Calculated properties

According to r2SCAN on r2SCAN+rVV10 geometries, a Cl atom (in ClOS; bonded to S, and to Zr of the surface) of reacted SOCl2 (split into ClOS (on O and Zr) and Cl (on Zr)) on bare monoclinic-phase ZrO$_2$ (-111) substrate (coverage 0.75 per nm²) (remark: other products may be lower) has a Bader charge on Cl in the ground state of -0.46 e, a Bader atomic charge q(Cl) in the core-hole final state, hole charge counted of 0.09 e and a change in adsorbate Bader electron population from the ground state to the core-hole state (overestimates electron transfer) of 0.27.